First-principles data

With r2SCAN+D3(BJ), we obtain for ordered Zr0.25Ti0.75Te2 in R-3m, no. 166 (-0.5% [1-100] uniaxial strain) a ΔE vs. the undeformed cell of 0.122 meV per atom and a uniaxial stress (tension positive) of -0.297 GPa. With DFT (PBEsol), we obtain for YPtAl in P-62m, no. 189 a ρ(300 K) of 45.0 uOhm cm. With DFT (PBEsol), we obtain for Mo4Pt3Cu in Cmm2, no. 35 a V/N of 14.5 Å3/atom. Calculations on CaTi2Pt3 in P4/mmm, no. 123 with DFT (PBEsol) yield a N(E) within ~0.2 eV of EF of 0.978 states/eV per atom.